DFT results

crystal; case; method; remark; valence band offset relative to the wurtzite phase (anion-aligned) [eV]; shift of the conduction band minimum from its wurtzite-phase value, referenced to the anions [eV]
ZnO in the NaCl (B1) structure containing 8.33% sodium and 8.33% yttrium on the metal sites; no applied stress, one SQS realization with cell contents Zn40Na4Y4O48; HSE06 on r²SCAN+rVV10 geometries; not checked against measurements; -0.15; 0.33
rock salt Zn0.67Mg0.33O with Ge on 4.17% of the cation sites and compensating vacancies on 4.17% of the cation sites; stress-free, one quasi-random Zn28Mg16Ge2O48 cell; HSE06 on r²SCAN+rVV10 geometries; not checked against measurements; -0.13; 0.62
layered hexagonal (held flat) Al0.75Sc0.25N with Zn on 2.08% of the cation sites and Zr on 2.08% of the cation sites; stress-free, one quasi-random Al34Sc12ZrZnN48 cell; HSE06 on r²SCAN+rVV10 geometries; not checked against measurements; 1.03; -0.44
Si-doped layered hexagonal ZnO with charge-compensating cation vacancies (Si on 2.08%, vacancies on 2.08% of cation sites), layers held flat; no applied stress, one SQS realization with cell contents Zn46SiO48; HSE06 on r²SCAN+rVV10 geometries; not checked against measurements; 0.00; 0.03
sphalerite-structure GaN:(Li,Hf) with 12.5 at.% Li and 25 at.% Hf relative to all cations; no applied stress, one SQS realization with cell contents Ga30Hf12Li6N48; HSE06 on r²SCAN+rVV10 geometries; not checked against measurements; 0.61; -0.22